| Formula | Space group | System | Theory | Remark | Surface energy [J m⁻²] |
|---|---|---|---|---|---|
| tetragonal AuCuHfTi | P4mm, No. 99 | (110) slab, 4.6 Å thick film | HISS | doubtful: it includes the strain energy of another functional's geometry | 1.9 |
| tetragonal C3HfTi2 | I4/mmm, No. 139 | (100) slab, 9.4 Å thick film | BEEF-vdW | doubtful: it includes the strain energy of another functional's geometry | 3.5 |
| orthorhombic Al6Ir5 | Immm, No. 71 | (001) slab, 6.3 Å thick film | HSE06 | doubtful: it includes the strain energy of another functional's geometry | 2.0 |
| orthorhombic CsH3Na2 | Immm, No. 71 | (100) slab, 8.2 Å thick film | GGA-PBEsol | - | 0.3 |